Crystal	Symmetry	System	Theory	Remark	ΔE_N (RPBE) [eV]
CaGdTl2	Fm-3m	(110) surface	RPBE	relaxed again to a volume 8% larger than its try's	-0.49
CaLaTl2	Fm-3m, #225	(110) surface plane	RPBE	-	-0.16